Simulation summary

1. pristine RuAl (110) facet, surface Ru atom (bonded to 6 Al and 4 Ru, and to O of the adsorbate; 0.1 Å above the adsorbate-free surface's top heavy atom) beside intact adsorbed iPrOH, coverage = 1.00/nm2: RPBE ΔSCF on r2SCAN+rVV10 geometries (remark: its lab check passed, but had no case like this) ΔBE(Ru 3d5/2) vs. the substrate peak 0.10 eV